Computed values

C1 Hf4 N3 (C2/m, #12)
functional: r2SCAN
formation enthalpy: -1.84 eV/atom

ordered PbSnSTe₀.₅Se₀.₅ (Pm, #6), superlattice with a 1 + 1 repeat
functional: PBE
formation enthalpy: -0.43 eV/atom

CsVBr3 (P63/mmc)
functional: r2SCAN
remark: not the ground state
lattice constant a: 7.628 Å
length of lattice vector c: 6.485 Å
volumetric mass density: 4.305 g/cm^3
average nearest-neighbor distance: 2.884 Å
average bond length from Br to its 2 closest atoms: 2.651 Å
expt.: a = 7.56, c = 6.32 Å (CsNiCl3 type)

Sb2 Se1 Te2, two-dimensional structure
functional: r2SCAN+D3(BJ)
remark: doubtful
ionization energy: 5.57 eV